* TiTa2Nb6 in #12, (001) surface, film 10.0 angstroms in thickness: PET-MAD-S 1.6 (machine-learned potential) surface energy 2.74 J/m^2
* ZnAs2 in #96, (001) surface, film 19.3 angstroms in thickness: PBEsol+D3(BJ) (remark: doubtful: it includes the strain energy of another functional's geometry) surface energy 0.65 J/m^2
* InAl2P3 in Cc, (010) surface, 5.9 Å film: r2SCAN+D4 surface energy 1.06 J/m^2
* Hf4Ru3Ir in #139, (100) surface, film 6.8 angstroms in thickness: HISS (remark: doubtful: it includes the strain energy of another functional's geometry) surface energy 2.52 J/m^2
* NaLiTe in #129, (100) surface, film 11.2 angstroms in thickness: r2SCAN meta-GGA surface energy 0.43 J/m^2
* Mg4Au2In in #166, (10-11) surface, film 4.0 angstroms in thickness: DFT (PBEsol) surface energy 0.92 J/m^2
* AuCu3Sn2Bi2 in P3m1, (11-20) surface, 4.3 Å film: HSE06 hybrid DFT (remark: doubtful: it includes the strain energy of another functional's geometry) surface energy 0.59 J/m^2
* Ag2TeI4 in #87, (100) surface, film 4.0 angstroms in thickness: WC (remark: doubtful: it includes the strain energy of another functional's geometry) surface energy 0.23 J/m^2
* Zn6InGa8 in #148, (0001) surface, film 9.4 angstroms in thickness: DFT-LDA (remark: doubtful: it includes the strain energy of another functional's geometry) surface energy 0.73 J/m^2
* SrRhGa in #129, (101) surface, film 7.5 angstroms in thickness: DFT-LDA (remark: doubtful: it includes the strain energy of another functional's geometry) surface energy 1.16 J/m^2
* Ni3In in #194, (10-10) surface, film 13.7 angstroms in thickness: HSE06 hybrid DFT (remark: doubtful: it includes the strain energy of another functional's geometry) surface energy 1.07 J/m^2
* Zn2WO4 in C2/c, (001) surface, 8.7 Å film: HSE06 hybrid DFT (remark: doubtful: the cells may differ in a second way, such as a distortion that only some of them made, so their differences needn't come from the stated change) surface energy 0.71 J/m^2
* Pt2GeBi in #57, (010) surface, film 7.3 angstroms in thickness: PET-MAD-S 1.6 (machine-learned potential) surface energy 0.77 J/m^2
* PtPd in #187, (11-20) surface, film 9.5 angstroms in thickness: r2SCAN+SOC (remark: doubtful: it includes the strain energy of another functional's geometry) surface energy 1.91 J/m^2
* CaAuGa in #44, (100) surface, film 9.0 angstroms in thickness: PET-OMat-S (machine-learned potential) surface energy 0.83 J/m^2
* Au8Cu in #139, (001) surface, film 3.9 angstroms in thickness: r2SCAN meta-GGA surface energy 1.15 J/m^2